First-principles data

| Formula | Symmetry | System | Functional | Remark | Result |
|---|---|---|---|---|---|
| gaseous Si(nPr) | - | name: propylsilicon | ωB97M-V//ωB97X-D3(BJ) | - | change in the cation's energy on relaxing from the neutral's geometry -0.29 eV; change in the anion's energy on relaxing from the neutral's geometry -0.08 eV |
| InGaZnO4 (IGZO) | P2/m | interstitial beryllium diffusion, with its cations ordered, path: the lowest for long-range travel along one line, charge +2 | HSE06 hybrid DFT | not checked against measurements | migration barrier 1.14 eV |
| Si3Ge (P-4m2) containing 1.5×10²¹ Al atoms/cm³ in place of 4.17% of the Si atoms | - | ordered alloy, periodic array of neutral dopants, site beside 2 Si and 2 Ge, at the undoped r2SCAN lattice, site symmetry mm2 | r2SCAN meta-GGA | the same calculation in HSE06 missed its lab check; another form is close in energy, and other methods may prefer it | change from spin-orbit coupling in the optical effective mass (undoped host with as many holes in rigid bands) 2 % |
| Nb (niobium metal) | Im-3m | pure shear stress on the (110) plane in the [1-11] direction | DFT (PBEsol) | - | true shear stress (at 10.5% shear strain) 4.00 GPa; true shear stress (at 14% shear strain) 5.69 GPa; true shear stress (at 17.5% shear strain) 7.06 GPa; true shear stress (at 21% shear strain) 7.72 GPa; true shear stress (at 22.8% shear strain) 7.69 GPa; true shear stress (at 24.5% shear strain) 7.28 GPa |
| SiHCl3 on α-cristobalite SiO2(101) with 4.9 Si-CH3/nm² | - | 0.61 intact molecules per nm² | ωB97M-V//r²SCAN+rVV10 | not checked against measurements | adsorption energy (negative if bound) -0.37 eV |
| monoclinic hafnia | - | substitutional palladium impurity at the hafnium site (Pd_Hf), M_tot = 0 μ_B at q = 0, M_tot = 1 μ_B at q = -1 | r2SCAN meta-GGA | this method missed its lab check | transition level above valence band (0/-1) 1.79 eV; transition level below conduction band (0/-1) 2.80 eV |
| a Ga vacancy near the interface of Al2O3 on GaN(0001) | - | 6.1 Å into the GaN from interface 1, the Ga face, (0001), of GaN against Al2O3, at a site bonded to 4 N | HSE06 hybrid DFT | one site in one model; the defect moves or rebonds away from this site; this method missed its lab check | isotropic N-14 hyperfine coupling of the atom with the most spin (charge state +2) 66.4 MHz |
| the reaction cyclo[C(C(C)(CH))CCC(CH3)(O)CHCH]* → cyclo[C(C(C)2)CCC(CH3)(O)CHCH]* + H* on Ru(10-11) | - | - | RPBE//rev-vdW-DF2 | - | activation barrier from the adsorbed reactant 0.99 eV |
| (2×1) reconstruction of clean Si(001) | - | band of the bend of SiH bonded to C and two Si (mixed with the C-Si stretch of SiH3 bonded to C; skeletal bend at C bonded to four Si; the higher in wavenumber of 2 such; one mode per cell) at the reacting site after the step SiH4(g) → SiH3* + H* (at the two atoms of one dimer (bare Si and bare C)), 2.4 nm² per periodic cell | DFT (PBEsol) | not checked against measurements; the product may have lower forms | infrared intensity (per cell, field normal to the surface) 26 km/mol |
| CH3NHCH2 surface species on a CoSi2(111) slab with silicon termination | - | - | rev-vdW-DF2 | - | shortest bond from adsorbate C to surface Co 2.08 Å; shortest bond from adsorbate N to surface Si 1.91 Å; C-H bond length within the adsorbate 1.10 Å; longest C-N bond length within the adsorbate 1.51 Å; N-H bond length within the adsorbate 1.03 Å |
| bulk SnO2 (P42/mnm) in which P substitutes for 6.25 mol% of the Sn (dopant density 1.7×10²¹ cm⁻³) | - | periodic dopants in the neutral charge state, lattice vectors of the r2SCAN-relaxed undoped host, spin-orbit effects omitted | r2SCAN meta-GGA | not checked against measurements | band velocity relative to the undoped band's (corrected for the array's band folding, at the Fermi surface) 1; spectral weight kept by the unfolded band (at the Fermi surface) 93 %; share of the band on P (at the Fermi surface) 3.5 %; share of the band on the replaced atom before doping (at the Fermi surface) 3.2 % |
| amorphous indium gallium zinc oxide with an atomic ratio of In:Ga:Zn = 3:2:1 | - | Ga atom (bonded to 4 O at 1.84 to 1.89 Å), defect-free, melt-quenched sample 1 | LAK on r²SCAN geometries | such values missed their lab check; a learned potential made the glass | quadrupole coupling C_Q of ⁷¹Ga 19.6 MHz |